* galena (PbS) [Fm-3m, No. 225], I-on-S substitution: r2SCAN+rVV10 Bader charge of the I atom in charge state +1 -0.51 e
* Al3Ir [P63/mmc, No. 194], isolated [0001] nanowire with a diameter of 0.45 nm, made, 8-atom Al6Ir2 repeat unit: r²SCAN (remark: partly reconstructed from the ideal cut; magnetic here, unlike the bulk, perhaps spuriously) average change in bond distances from the unrelaxed bulk cut to the optimized geometry -0.6 %, max. NW cross-sectional width (nucleus to nucleus) 2.9 angstrom
* one adsorbed Al atom at a B-type step (triangular microfacet) of Al(111) with an alternating Al–Mn step edge: transition-state theory on r2SCAN+rVV10 with PBEsol's prefactor (remark: this method missed its lab check on barriers; the added element's arrangement is assumed) Γ_ex per path for step descent at 25 °C 2.5e+10 s⁻¹
* H3PO4-induced splitting of TaO(OH)2-OTaO(OH)2 (Ta2O5 model cluster) at its Ta–O bond under aqueous conditions, 1 explicit waters added, 1 mol/L etchant, incoming group attaches to the metal first: PBE0-D3(BJ)/SMD//B3LYP-D4 (remark: this method missed its lab check; in ωB97M-V/SMD it lies below a neighboring minimum, so is no barrier from that side; includes the metal's uptake of water; the metal may hold too few waters; forms with a further bridge, which can be much lower, were left out) G_rel of the 1st TS (forming Ta–O bond, 25 °C, zero at separated reactants) -39.2 kJ/mol
* Li on W's site in amorphous Ru46W28N26, mean over sites: PBEsol on r2SCAN geometries (remark: not checked against measurements; a learned potential made the glass; only 2 sites gave a value) substitutional defect formation energy (bulk Li and bulk W reservoirs) 0.59 eV
* in-plane Mo diffusion along the coincidence interface between Ir(111) and Si-terminated 3C-SiC(111), 4:3 surface unit cells, twist angle 30°, in-plane strain in SiC of 1.9% and 1.9%: GGA-PBEsol (remark: the same calculation in r2SCAN missed its lab check; an idealized interface) Q along [-101] (formation + migration) 4.54 eV, Q along [1-21] (formation + migration) 4.54 eV, minimum activation energy over directions, referenced to bulk diffusion -0.42 eV, lowest grain-boundary diffusion activation energy relative to bulk, including the segregation energy -0.47 eV
* TiO2 [I41/amd, No. 141], anatase, [100] tension, other stress components zero: r²SCAN (remark: past the first instability in r2SCAN) tensile stress (true) at 5% extension 11.3 GPa, tensile stress (true) at 7.5% extension 15.8 GPa, tensile stress (true) at 10% extension 19.3 GPa, tensile stress (true) at 12.5% extension 22.0 GPa, tensile stress (true) at 15% extension 23.7 GPa, tensile stress (true) at 17.5% extension 24.8 GPa
* AlN, pair made of a N vacancy and a Ca-on-Al substitution, q = +1, S = 1/2, approximate Cs symmetry: PBEsol on HSE06 geometries integrated spin density summed over all Al sites 0.57 electrons, integrated spin density summed over all Ca sites 0.16 electrons, integrated spin density summed over all N sites 0.27 electrons
* Si(100)-(2×1):H (one H per dimer atom), reaction Si-H* + Pt(acac)2 → Si-Pt(acac)* + Hacac (ligand exchange on a hydrogen-ended surface), simulation cell of area 1.18 nm²: transition-state theory on r2SCAN+rVV10 (remark: not checked against measurements; a higher saddle may lie on the way; crowded by its periodic images) decadic logarithm of the unimolecular rate constant (s⁻¹) for reaction of the adsorbed complex at 100 °C -1.8, decadic logarithm of the unimolecular rate constant (s⁻¹) for reaction of the adsorbed complex at 200 °C 1.3, decadic logarithm of the unimolecular rate constant (s⁻¹) for reaction of the adsorbed complex at 300 °C 3.3, decadic logarithm of the unimolecular rate constant (s⁻¹) for reaction of the adsorbed complex at 400 °C 4.7
* amorphous form of Ga2O3, Ga atom (bonded to 6 O; 3.70 Å from the defect) at interstitial H (charge -1; as H on metal; nearest metals Ga at 1.6 Å, Ga at 2.8 Å, Ga at 2.9 Å, Ga at 3.0 Å and Ga at 3.2 Å): HSE06 on r2SCAN geometries (remark: such values missed their lab check; a learned potential made the glass; usually not the lowest form at this charge) C_Q (e²qQ/h) of ⁷¹Ga -20.0 MHz
* beta-Si3N4 [P63/m, No. 176], pair made of a Ti-on-Si substitution and a P-on-Si substitution, charge 0, spin 1/2, about C1 symmetry, nucleus: Si with 4 N at 1.73 to 1.74 Å, 4.59 Å from the atom with the most spin: DD-PBE0 on HSE06 geometries atomic spin population (Voronoi partitioning) 0.003 electrons
* HF2⁻-mediated Ga–N bond scission in the GaN model cluster GaCl2(H2O)-NHGa(OH)2(H2O) in water, pathway with the entering group first bound to the metal, at 1 M etchant with 3 more explicit waters: LC-ωPBE-D3(BJ)/SMD//B3LYP-D4 (remark: this method missed its lab check; the metal has fewer neighbors than in many solids, so may react far more easily than its film; the metal may hold too few waters; ωB97M-V's barriers on metals are below measured ones; forms with a further bridge, which can be much lower, were left out) effective activation Gibbs energy at 25 °C (maximum rise above the lowest preceding minimum, reactants included) 53.7 kJ/mol, log10 of the Eyring rate constant per bond (s⁻¹) at 25 °C and 1 M etchant 3.4
* α-cristobalite SiO2(101) with 4.9 single silanols per nm², reaction O-Ga(NMe2)2* + H2O → O-Ga(NMe2)(OH)* + HNMe2 (co-reactant's ligand exchange; following O-H* + Ga(NMe2)3 → O-Ga(NMe2)2* + HNMe2; the grafted Ga is bonded to one O and one OH of the surface), 1.63 nm² cell: rev-vdW-DF2//r2SCAN+rVV10 (remark: r2SCAN+rVV10 missed its lab check on barriers; a barrierless path may exist) intrinsic activation energy (adsorbed state to transition state) 0.27 eV, E(TS) − E(separated reactants) -0.62 eV, backward activation energy from the adsorbed product complex 0.66 eV, overall ΔE‡ including the desorption step (greatest rise from any state to any that follows it) 1.16 eV
* amorphous InGaZnO4 cooled from the melt at 3 K/ps, In atom (bonded to 6 O at 2.07 to 2.30 Å), defect-free, melt-quenched sample 6: HSE06 on r2SCAN geometries (remark: such values missed their lab check, which had only other elements; a learned potential made the glass) nuclear quadrupole interaction constant C_Q(¹¹⁵In) 250 MHz
* a-InZnO (In:Zn = 5:1), O atom (bonded to 4 In at 2.08 to 2.59 Å), defect-free, melt-quenched sample 5: r²SCAN (remark: such values missed their lab check; a learned potential made the glass) ¹⁷O quadrupole coupling constant (C_Q) 1.86 MHz, EFG asymmetry parameter η 0.56
* ordered Hf0.5Zr0.5O2 [P-1, No. 2], Re-on-Zr substitution, chemically ordered alloy: r²SCAN (remark: the spin is unsure) number of singly occupied orbitals in the -3 charge state 0.0, number of singly occupied orbitals in the -4 charge state 1, number of singly occupied orbitals in the -5 charge state 0.0, Re local moment for q = +2 (PAW sphere) 0.82 μ_B, Re local moment for q = +1 (PAW sphere) 1.62 μ_B, Re local moment for q = 0 (PAW sphere) 2.50 μ_B
* B–N bond cleavage in B(NH2)2–NHB(NH2)2 (cluster model of BN) by aqueous HF2⁻, with 3 extra explicit water molecules and 1 M etchant, via an associative route: ωB97M-V/SMD//B3LYP-D4 (remark: this method missed its lab check) E_el(INT3, adduct) − E_el(separated reactants) -54.2 kJ/mol, electronic energy of TS4 (B–N bond cleavage) relative to the separated reactants -18.5 kJ/mol, electronic energy change from the isolated reactants to the product complex -93.3 kJ/mol
* bixbyite In2O3 [Ia-3, No. 206], pair made of a Zn-on-In substitution and a F-on-O substitution, charge +1, spin 1/2, on the In site with 6 O at a mean 2.19 Å, about C1 symmetry, nucleus: In with 6 O at 2.17 to 2.22 Å, 2.22 Å from the atom with the most spin: HSE (remark: the isotropic part lacks core polarization) ¹¹⁵In isotropic hyperfine constant -74.3 MHz, b(¹¹⁵In) (A∥ = a + 2b) -0.56 MHz
* GaN, pair made of a F-on-N substitution and a F-on-N substitution, charge +1, spin 1/2, about C1 symmetry, nucleus: Ga with 3 N at 1.97 to 1.99 Å and 1 Ga at 2.51 Å, 3.13 Å from the atom with the most spin: r2SCAN on HSE06 geometries (remark: this charge is never the stable one; the isotropic part lacks core polarization; in a test radical the isotropic part was over 25% off the all-electron value) isotropic hyperfine parameter a(⁶⁹Ga) 78.1 MHz, dipolar hyperfine coupling T(⁶⁹Ga) (A∥ = A_iso + 2T) 21.2 MHz
* otherwise adsorbate-free Si0.5Ge0.5(001) 2×1 surface, epitaxially strained to Si (−2.0%), reaction PH* → P* + H* (decomposition of an adsorbed fragment; the group's H moves to a surface Si atom that is two bonds from its site) bridging the two atoms of one dimer (Si and Si), surface supercell of 2.36 nm²: HSE06-D3(BJ)//r2SCAN+rVV10 (remark: not checked against measurements; one random arrangement of the alloy) energy change of the reaction 0.20 eV
* a-InGaO (In:Ga = 1:5), Ga atom (bonded to 4 O; 3.70 Å from the defect) at an O vacancy holding two H (charge 0; as two H on metals; the missing O was bonded to 1 In and 2 Ga; nearest metals Ga at 1.6 Å, Ga at 2.1 Å, In at 2.4 Å, Ga at 3.2 Å and Ga at 3.6 Å): HSE06 on r2SCAN geometries (remark: such values missed their lab check; a learned potential made the glass) C_Q (e²qQ/h) of ⁷¹Ga 9.3 MHz
* A-La2O3, Fe-on-La substitution, charge +2, spin 7/2, about Cs symmetry, nucleus: O with 1 Fe at 1.91 Å and 3 La at 2.61 to 2.85 Å, 1.91 Å from the atom with the most spin: HSE smallest-magnitude principal value of the ¹⁷O hyperfine tensor -8.70 MHz, intermediate-magnitude principal value of the ¹⁷O hyperfine tensor -13.4 MHz, ¹⁷O principal hyperfine coupling constant (largest in magnitude) -16.7 MHz, core correction A_1c to the ¹⁷O Fermi-contact hyperfine coupling 8.79 MHz
* Ru [P63/mmc, No. 194], (0001) cleavage through a layer of substitutional Se on Ru sites, selenium sheet concentration 3.95/nm², equivalent to 1 in every 4 primitive planar cells, neutral supercell, split at an interlayer distance of 2.13 Å: r²SCAN (remark: not checked against measurements) relaxed W_sep (total for the two surfaces) 3.85 J/m^2
* H interstitial in 2:3:1 (In:Ga:Zn) amorphous In-Ga-Zn oxide, mean over 4 sites with 3 In around the hydroxyl's O: HSE (remark: a learned potential made the glass; not checked against measurements) minimum single-hop proton migration barrier to another O, q = +1 0.68 eV